PBEsol gives B at the Σ9 (221)[1-10] symmetric tilt grain boundary in fcc Ir (1.13 solute atoms per nm²) (remark: the same calculation in r2SCAN missed its lab check) a ΔE_seg of the lowest-energy segregation site vs. the most stable bulk Ir site (negative = favourable) of -1.90 eV.